[hybrid DFT (HSE06)] AlMoSbO₆ (P3̄1c): theoretical band gap = 1.91 eV